According to PET-OMat-S (machine-learned potential), In3GaAs2Sb2 in Amm2 has an enthalpy of formation of -0.16 eV/atom.

At the DFT-r2SCAN level, monoclinic Bi2CoCu4Ni5 in Cm (remark: doubtful: it relaxed to a cell whose proportions differ from the given one's by over 8%) shows an enthalpy of formation of 0.20 eV/atom.

At the RPA@r²SCAN level, LaH2Br in R-3m shows an enthalpy of formation of -1.24 eV/atom.

According to MS-PBEl, hexagonal ErV2 in P6/mmm has an enthalpy of formation of 0.40 eV/atom.

According to r²SCAN+rVV10, rhombohedral Ni3PtS6 in R3 has an enthalpy of formation of -0.45 eV/atom.

At the DFT-r2SCAN level, tetragonal Co3Nb2NiSi4 in P-4m2 shows an enthalpy of formation of -0.52 eV/atom.

At the r²SCAN+D3(BJ)-ATM level, hexagonal Al4Ti5 in P6_3/mcm shows an enthalpy of formation of -0.38 eV/atom.

At the DFT-PBEsol level, orthorhombic N2Pb4Se in Cmcm shows an enthalpy of formation of 0.28 eV/atom.

According to MS-B86bl, trigonal C5Ge3Si4 in P3m1 (remark: doubtful: it includes the strain energy of another functional's geometry) has an enthalpy of formation of 0.64 eV/atom.

According to DFT-HSE06, tetragonal AlMn2V3 in P4/mmm has an enthalpy of formation of 0.27 eV/atom.

According to DFT-PBEsol, tetragonal Ca2O4Pb in I4/mmm has an enthalpy of formation of -1.98 eV/atom.

According to DFT (LDA), In4Ga2Te3Se3 in P3m1 (remark: doubtful: it includes the strain energy of another functional's geometry) has an enthalpy of formation of -0.36 eV/atom.

According to DFT-PBEsol, FeAg8 in I4/mmm has an enthalpy of formation of 0.16 eV/atom.

At the DFT-r2SCAN level, orthorhombic GaInRu in Cmcm shows an enthalpy of formation of -0.09 eV/atom.

According to DFT-HSE06, TiPdPb in F-43m has an enthalpy of formation of -0.43 eV/atom.

According to DFT-PBEsol, Ti2Pt3Ni3 in Pmmm has an enthalpy of formation of -0.74 eV/atom.